Calculations on the reaction Hf* + 4 F* + 4 H2(g) → Hf vacancy + HfH4(g) + 4 HF(g) at a top Hf atom (originally bonded to 6 F; already out on the surface, 6.3 Å from its lattice site) on F-terminated m-HfO2(-111) (18.3 F nm⁻²) (1.31 nm² supercell with the surface rebuilt) with RPBE//r²SCAN+rVV10 (remark: r2SCAN+rVV10 missed its lab check on which materials etch; the last uptake includes an O atom's return to its site; the surface has many rebuilt forms, and lower ones may exist; the surface is metastable, as it has a lower form) yield an energy change of the overall reaction per etched atom of 9.84 eV.
With r²SCAN+rVV10, we obtain for the reaction Zr* + 4 F* + 2 HI(g) → ZrF2I2(g) + 2 HF(g) at the added Zr atom (originally bonded to 6 F) on β-ZrF4(100) with one added ZrF4 unit (1.54 nm² cell) (remark: this method missed its lab check on which materials etch) an energy change of the overall reaction per etched atom of 2.64 eV.
Calculations on the reaction Ga* + 3 F* + 2 Hacnac(g) → Ga vacancy + GaF(acnac)2(g) + 2 HF(g) (acnac = 4-iminopent-2-en-2-olate) at a top Ga atom (originally bonded to 5 F) on GaF3(01-12) surface at its five-coordinated site (A = 2.01 nm² per surface cell) with RPBE//r²SCAN+rVV10 (remark: r2SCAN+rVV10 missed its lab check on which materials etch) yield an energy change of the overall reaction per etched atom of 1.77 eV.
With r²SCAN+rVV10, we obtain for the reaction Al* + 3 F* + 2 N2H4(g) → Al vacancy + AlF3(N2H4)2(g) at a top Al atom (originally bonded to 5 F) on fivefold-coordinated site on the α-AlF3 (01-12) surface (A = 1.92 nm² per surface cell) (remark: not checked against measurements) an energy change of the overall reaction per etched atom of 2.66 eV.